Simulation summary

r2SCAN meta-GGA predicts that the (11-20) facet of Ba₅Ag₂(TeO₆)(PO₄)₂ [R-3m] has a surface energy of 0.66 J/m².

r2SCAN+rVV10 predicts that the (001) facet of KLiAgSbS₄ [P-42₁m] (remark: perhaps lowered by a distortion) has a surface energy of 0.80 J/m².

r2SCAN+rVV10 gives the (001) surface of BeF2 [Cm] a surface energy of 0.34 J/m².

r2SCAN meta-GGA predicts that the (-111) facet of La₅Al₃Ti₃O₁₈ [P-1] has a surface energy of 1.38 J/m².